Calculated properties

Crystal	System	Method	Remark	q(EF = E_VBM), Si0.75Ge0.25 [e]	Thermodynamically stable charge state at EF = E_CBM in Si0.75Ge0.25 [e]
near-interface Si vacancy in SiO2/Si0.75Ge0.25(110) with the Si0.75Ge0.25 strained to match Si	2.6 Å from interface 2 on the Si0.75Ge0.25 side, at a site with 2 Ge and 2 Si nearest neighbours	TASK	one site in one model; shallow levels aren't counted; includes a wider rearrangement of the stack	0.00	-2